First-principles data

r2SCAN+rVV10 gives the reaction [C7H8N]* + HfCl4 → Cl* + [C7H8N]HfCl3 at a full inhibitor layer of p-toluidine (bound by toluidine + OH* → C7H8N* + H2O; 4.2 per nm²) on amorphous HfO2 with 6.7 OH per nm² (1.19 nm² cell) (remark: an unconfirmed saddle; one patch of a glass that a learned potential made) a reacting Hf-N distance at the transition state (shorter of two) of 2.23 Å, a reacting Hf-N distance at the transition state (longer of two) of 2.92 Å, a reacting Cl-Hf distance at the transition state (shorter of two) of 2.43 Å and a reacting Cl-Hf distance at the transition state (longer of two) of 4.16 Å.
r2SCAN+rVV10 predicts that tetrakis(dimethylamido)hafnium adsorbed on a full inhibitor layer of (dimethylamino)dimethyl(3,3,3-trifluoropropyl)silane (bound by SiMe2(C2H4CF3)(NMe2) → SiC6H13NF3* + CH3*; 1.3 per nm²) on bare W(110) (1.48 nm² cell) (remark: not checked against measurements; the inhibitors move aside, over an unknown barrier) has a molecular adsorption energy (negative if bound) of -1.13 eV.
transition-state theory on r2SCAN+rVV10 predicts that the reaction [C8H17S]* + Ru(EtCp)2 → EtCp* + [C8H17S]Ru(EtCp) (Ru(EtCp)2 = bis(ethylcyclopentadienyl)ruthenium) at a full inhibitor layer of 1-octanethiol (bound by OctSH → C8H17S* + ½ H2; 5.7 per nm²), less one molecule per cell, on bare Ru(0001) surface (supercell area 1.57 nm², p_gas = 10 Pa) (remark: not checked against measurements; a higher saddle may lie on the way; an inhibitor lifts off the surface, over an unknown barrier; from a constrained structure, not a true saddle; includes a rearrangement of the surface; the reference layer relaxed to a lower form; the top may be a constrained point on the way into the layer; with estimated vibrations) has a log10 of the net rate per site in s⁻¹, ignoring competing reactions (150 °C) of -32.1, a log10 of the net rate per site in s⁻¹, ignoring competing reactions (250 °C) of -26.3 and a log10 of the net rate per site in s⁻¹, ignoring competing reactions (350 °C) of -22.3.
transition-state theory on r2SCAN+rVV10 gives the reaction O-H* + WCl5 → O-WCl4* + HCl on TiN(111) + 1 ML O (next-layer N sites) + 1/3 ML H (on O) (supercell area 0.93 nm², p_gas = 10 Pa) (remark: this method missed its lab check on sticking probabilities; a lower path may exist; other bonds change too) a log10 of the reverse rate constant in s⁻¹ (250 °C) of 9.4 and a log10 of the reaction probability per collision (250 °C) of -0.4.
transition-state theory on optB88-vdW//r2SCAN+rVV10 gives tetrakis(dimethylamido)hafnium adsorbed on a full inhibitor layer of isopropanol (bound by iPrOH → C3H7O* + ½ H2; 3.4 per nm²) on bare Cu(111) surface (lateral cell area: 1.48 nm²) (remark: not checked against measurements; with estimated vibrations) a log10 of the rate constant of molecular desorption in s⁻¹ (150 °C) of 10.5 and a log10 of the rate constant of molecular desorption in s⁻¹ (250 °C) of 12.2.
r2SCAN+rVV10 predicts that the reaction [C4H9S]* + Ru(tmm)(CO)3 → [C4H9S]Ru(tmm)(CO)2* + CO (Ru(tmm)(CO)3 = tricarbonyl(trimethylenemethane)ruthenium) at a full inhibitor layer of butanethiol (bound by BuSH → C4H9S* + H*; 0.7 per nm²) on amorphous SiO₂ dried to 1.4 free OH per nm², with strained Si atoms exposed (lateral cell area: 1.45 nm²) (remark: an unconfirmed saddle; one patch of a glass that a learned potential made; the slab has a lower form) has a reacting Ru-S distance at the transition state of 3.15 Å and a reacting Ru-C distance at the transition state of 2.73 Å.